* LiNa3Se4Sr2 (Cm): r²SCAN hole mass (harmonic mean over directions) 0.732 m_e, highest zone-centre vibration of the computed cell 297.0 cm⁻¹, energy of mixing from Li2SrSe2 and Na2SrSe2 in the P-3m1 structure 14.65 meV/atom